First-principles data

DFT (LDA) run on monoclinic HfSnS4 (P2_1/m), 2D form, 1-layer (remark: doubtful: it includes the strain energy of another functional's geometry) finished: E_form = -1.0 eV atom⁻¹
PET-OMat-S (machine-learned potential) run on tetragonal Ti2PtNi2 (P4/mbm) finished: E_form = -0.6 eV atom⁻¹
PET-OMAD-S (machine-learned potential) run on orthorhombic CaLaY2C8 (Imma) finished: E_form = -0.1 eV atom⁻¹
DFT (PBEsol) run on Ga2AlNP2 (I-4m2) finished: E_form = -0.3 eV atom⁻¹
optPBE-vdW run on orthorhombic Fe3Ga2SiGe3 (Cmcm) (remark: doubtful: it includes the strain energy of another functional's geometry) finished: E_form = -0.1 eV atom⁻¹
DFT (PBEsol) run on monoclinic La3Ga2Ge4 (C2/m) finished: E_form = -0.8 eV atom⁻¹
DFT (PBEsol) run on hexagonal ZrNbW2N4 (P-6m2) finished: E_form = -0.9 eV atom⁻¹
DFT (r2SCAN) run on orthorhombic Zr2IrCo (Cmcm) finished: E_form = -0.6 eV atom⁻¹
BEEF-vdW run on Fe3Pt5CoNi (Pm) finished: E_form = -0.2 eV atom⁻¹
DFT (r2SCAN) run on monoclinic Cd4S3Se (C2/m) finished: E_form = -0.7 eV atom⁻¹
DFT (LDA) run on rhombohedral Li4ZnN2 (R-3m) (remark: doubtful: it includes the strain energy of another functional's geometry) finished: E_form = -0.6 eV atom⁻¹
hybrid DFT (HSE06) run on monoclinic AgAuCuSn (P2_1/m) (remark: doubtful: it includes the strain energy of another functional's geometry) finished: E_form = 0.0 eV atom⁻¹